Simulation summary

* orthorhombic barium orthosilicate in No. 62, Sc at the Ba position (20-fold site), sublattice concentration 1/8: LDA net spin moment of the cell 1 μB, largest spin moment on one atom 0.296 μB
* LiZrPdIn in F-43m, neutral Zr-on-Pd antisite, 32-atom cell: rVV10 (remark: doubtful: the moment doesn't fit the electron count, so bands are partly filled on this k-mesh) net spin moment of the cell 3.481 μB, largest spin moment on one atom 0.695 μB
* antiperovskite Ca3SnO in No. 221, C at the O position, sublattice concentration 1/8: PBEsol (remark: doubtful: the moment doesn't fit the electron count, so bands are partly filled on this k-mesh) net spin moment of the cell 1.243 μB, largest spin moment on one atom 0.161 μB
* α-strontium metatantalate, Hf at the Sr position, sublattice concentration 1/4: B3PW91 (remark: doubtful) net spin moment of the cell 0.500 μB, largest spin moment on one atom 0.224 μB
* MgCd2HgS4 in No. 121, Ag at the Mg position, sublattice concentration 1/4: AM05 (remark: doubtful) net spin moment of the cell 0.333 μB, largest spin moment on one atom 0.060 μB
* CdGeN2 (cadmium germanium nitride) in No. 122, Ag at the Cd position, 10% Ag doping: PBEsol net spin moment of the cell 1 μB, largest spin moment on one atom 0.261 μB
* ZrSiO4 (zirconium silicate) in No. 141, Lu at the Zr position, sublattice concentration 1/8: r²SCAN (remark: doubtful: the moment doesn't fit the electron count, so bands are partly filled on this k-mesh) net spin moment of the cell 0.717 μB, largest spin moment on one atom 0.036 μB
* Cd2Zn2S3Se in No. 160, Sb at the Cd position (site 1 of 2), sublattice concentration 1/8: r²SCAN net spin moment of the cell 0.926 μB, largest spin moment on one atom 0.285 μB
* CuBS2 in No. 122, Ni at the Cu position, sublattice concentration 1/8: TM net spin moment of the cell 0.999 μB, largest spin moment on one atom 0.720 μB
* KCr3S5 in C2/m, Mn substituting for Cr (site 1 of 4), 1 in 12: r²SCAN (remark: not the ground state) net spin moment of the cell 37 μB, largest spin moment on one atom 3.866 μB
* AgGaGeSe4 in No. 82, Ni at the Ga position, sublattice concentration 1/5: r²SCAN net spin moment of the cell 3 μB, largest spin moment on one atom 1.415 μB
* BeO in P42/mnm, As substituting for O, 1 in 16: AM05 net spin moment of the cell 0.999 μB, largest spin moment on one atom 0.361 μB
* Sn7Ge9 in P3m1, neutral Ge vacancy (site 9 of 9), 48-atom cell: HSE06 (remark: doubtful: a missing or small moment may come from starting with too little spin, or none) net spin moment of the cell 0.000 μB, largest spin moment on one atom 0.000 μB
* Ba2V3O9 in No. 4, K at the Ba position (10-fold site), sublattice concentration 1/4: PBEsol net spin moment of the cell 1 μB, largest spin moment on one atom 0.380 μB
* Ba2LaTaO6 in No. 148, N at the O position, sublattice concentration 1/18: TM net spin moment of the cell 1 μB, largest spin moment on one atom 0.512 μB
* Tl2PdClBr3 in Amm2, neutral Br vacancy (site 2 of 2), 28-atom cell: r²SCAN net spin moment of the cell 1 μB, largest spin moment on one atom 0.626 μB
* ZnS in P3m1, Bi substituting for S (site 7 of 8), 1 in 24: HLE16 (remark: doubtful) net spin moment of the cell 1.001 μB
* Ba2TiSnO6 in No. 225, neutral H at an interstitial site, 40-atom simulation cell: vdW-DF-C09 (remark: doubtful: the moment doesn't fit the electron count, so bands are partly filled on this k-mesh) net spin moment of the cell 0.840 μB, largest spin moment on one atom 0.448 μB
* TiAu3Zn2 in P4/mmm, Mg substituting for Zn, 1 in 8: r2SCAN+D3(BJ)-ATM (remark: doubtful) net spin moment of the cell 3.88 μB
* zincblende gallium phosphide, Zr at the Ga position, sublattice concentration 1/16: r²SCAN net spin moment of the cell 1 μB, largest spin moment on one atom 0.419 μB
* Mg2Zn5O7 in No. 166, Al at the Zn position (site 2 of 3), 20% Al doping: AM05 (remark: doubtful) net spin moment of the cell 0.100 μB, largest spin moment on one atom 0.022 μB
* NaAgMnTe2 in P3m1, Bi substituting for Te (next to 1 Ag and 3 Mn), 1 in 12: r2SCAN+rVV10 (remark: not the ground state) net spin moment of the cell 29 μB, largest spin moment on one atom 4.535 μB
* InGaAl4As6 in No. 8, neutral As-site vacancy (site 1 of 6), 36-atom simulation cell: LDA (remark: doubtful: the moment doesn't fit the electron count, so bands are partly filled on this k-mesh) net spin moment of the cell 0.774 μB, largest spin moment on one atom 0.122 μB
* CuHgF5 in No. 2, neutral Hg-site vacancy, 28-atom simulation cell: r²SCAN net spin moment of the cell 0.002 μB, largest spin moment on one atom 1.043 μB